{"formula": "Cu11V6O26", "sg": "P-1", "case": "temperature: 300", "xc": "Boltzmann equation in PET-OMat, on a structure that the potential relaxed and DFT didn't", "remark": "without scattering by spins", "mean phonon thermal conductivity κ_ph at 300 K from the Peierls-Boltzmann equation with a learned interatomic potential [W/m·K]": 1.49, "lattice thermal conductivity along the most conductive direction at 300 K from the Boltzmann transport equation with a machine-learned potential [W/m·K]": 1.85, "lowest principal lattice thermal conductivity (LTC) at 300 K from a phonon BTE calculation with a machine learning potential (MLP) [W/m·K]": 1.11, "κ_L,max/κ_L,min at 300 K (MLIP, BTE)": 1.67, "direction-averaged LTC in the isotopically pure limit at 300 K (MLP-based phonon BTE) [W/m·K]": 1.49, "a-axis lattice thermal conductivity at 300 K (BTE, machine-learned potential) [W/m·K]": 1.61}
{"formula": "Tb5Te7", "sg": "C2/m", "xc": "r2SCAN+rVV10", "density [g/cm³]": 7.29, "energy above the convex hull of competing phases [meV/atom]": 30, "total DOS at the Fermi energy [per eV per atom]": 0.21}
{"formula": "KBa2O", "sg": "Cmme", "case": "(041) surface", "xc": "r2SCAN+rVV10", "E_surf [J m-2]": 0.23}
{"formula": "K2V3O8", "sg": "P4bm", "xc": "r2SCAN+U", "shear modulus μ [GPa]": 19, "elastic modulus [GPa]": 50}
{"formula": "NaCl-type DySb", "xc": "r2SCAN, for the best-conducting or the mean polarisation", "remark": "above a zero of ε1 at 0.57 eV that is too damped to count", "lowest plasmon energy for the most conductive or the average polarisation [eV]": 15.24}
{"formula": "ScHf3", "sg": "Cmcm", "case": "spin-orbit: if heavy", "xc": "the Boltzmann equation for a metal (on r2SCAN's electron-phonon coupling, with PBEsol's spin-orbit correction)", "electron-phonon resistivity ρ_e-ph at T = 300 K [μΩ·cm]": 41.22, "electrical resistivity due to phonon scattering at 300 K in the direction of highest conductivity (r²SCAN plus any spin-orbit coupling correction) [μΩ·cm]": 36.96, "r2SCAN electrical resistivity anisotropy ratio (max/min, including any SOC correction)": 1.19, "conduction-electron mean free path at 300 K calculated with r2SCAN plus any correction for spin-orbit interaction [nm]": 4.7, "Drude momentum relaxation time of electrons at 300 K in r2SCAN, with any spin-orbit coupling correction included [fs]": 11.4, "300 K resistivity of 8-nm-wide square nanowires from r2SCAN, corrected for spin-orbit interaction where applicable [μΩ·cm]": 53.4}
{"formula": "cubic spinel CoFe2O4", "xc": "PBEsol+DMFT at 600 K with no U on the anions, paramagnetic, at long wavelengths", "DMFT refractive index n in the long-wavelength limit": 1.90, "experiment": "refractive index 2.48 (at 589 nm)"}
{"formula": "Ti2NbC", "sg": "C2/m", "case": "(101) surface", "xc": "r2SCAN", "E_surf [J m-2]": 1.91}
{"formula": "Hf3InO", "sg": "Cmcm", "xc": "r2SCAN", "width of the energy window where the principal components of Re ε differ in sign [eV]": 0.00, "chroma": 2, "L*": 74.3, "colour coordinate a*": 0.00, "yellowness (b*)": -2, "minimum plasma energy over polarizations [eV]": 2.33}
{"formula": "InGaS3", "sg": "P6_1", "xc": "r2SCAN", "ion-clamped dielectric constant (r²SCAN)": 5.55}
{"formula": "ScAs5O14", "sg": "Pnma", "case": "(011) surface", "xc": "r2SCAN", "E_surf [J m-2]": 0.49}
{"formula": "ordered Cs0.75K0.25S", "sg": "Immm", "xc": "r2SCAN+rVV10", "cell volume per atom [Å3/atom]": 36.7}
{"formula": "wurtzite-derived Zn2SbN3", "sg": "Cmc2_1", "case": "start: HSE06", "xc": "G0W0@HSE06 (with r2SCAN's spin-orbit coupling added)", "minimum direct G0W0 band gap with spin-orbit coupling (HSE06 starting point) [eV]": 1.84, "smallest vertical gap relative to the band gap E_g, both from HSE06-based G₀W₀ with spin-orbit effects included [eV]": 0.00}
{"formula": "Sc5Ge4", "sg": "Pnma", "xc": "PBEsol", "total magnetic moment per atom [μB per atom]": 0.00}
{"formula": "Y2InGa2", "sg": "P4/mbm", "case": "spin-orbit: if heavy", "xc": "r2SCAN", "300 K resistivity of 8-nm-wide square nanowires from r2SCAN, corrected for spin-orbit interaction where applicable [μΩ·cm]": 62.1}
{"formula": "Sr2N", "sg": "R-3m", "case": "(0001) surface", "xc": "r2SCAN+rVV10", "E_surf [J m-2]": 0.46}
{"formula": "FeNi5", "sg": "Cmmm", "xc": "r2SCAN", "density [g/cm³]": 9.01, "energy above the convex hull of competing phases [meV/atom]": 3, "E_coh [eV per atom]": 4.74, "total DOS at the Fermi energy [per eV per atom]": 0.61}
{"formula": "NaCu6ScO8", "sg": "Pm-3", "xc": "HSE06", "highest Γ-point phonon frequency without LO–TO splitting (HSE06) [cm⁻¹]": 634, "IR intensity of the strongest mode (HSE06) [km/mol per formula unit]": 4104, "summed intensity of all IR-active modes per unit volume with the HSE06 hybrid functional [km/mol per Å³]": 49.46, "strongest IR line intensity normalized to the sum of all IR intensities, calculated with HSE06 [%]": 50, "position of the strongest IR peak (HSE06) [cm⁻¹]": 549}
{"formula": "U2RuC2", "sg": "I4/mmm", "case": "(211) surface", "xc": "r2SCAN", "E_surf [J m-2]": 1.91}
{"formula": "Mn2Co", "sg": "Cmcm", "case": "(010) surface", "xc": "r2SCAN", "E_surf [J m-2]": 2.26}
{"formula": "LaZrO2N", "sg": "Pnma", "xc": "r2SCAN", "E_f [eV per atom]": -3.04}
{"formula": "SrPt3O6", "sg": "Cmmm", "xc": "r2SCAN", "cell volume per atom [Å3/atom]": 12.4}
{"formula": "MgCo2", "sg": "Fd-3m", "xc": "r2SCAN+DMFT at 600 K with a fixed double counting", "DMFT luminous transmittance of a 10 nm thick metallic film [%]": 26, "E_g from paramagnetic DMFT optics [eV]": 0.0, "DMFT optical conductivity integrated up to 0.5 eV, normalized to the band-structure value [%]": 104, "α(5000 nm) from DMFT [per μm]": 34.0, "DMFT reflectance at 5000 nm [%]": 87, "flat-surface solar absorptivity calculated by DMFT [%]": 35.4}
{"formula": "Pt5Ag7", "sg": "P-3m1", "xc": "r2SCAN+rVV10", "E_f [eV per atom]": -0.07}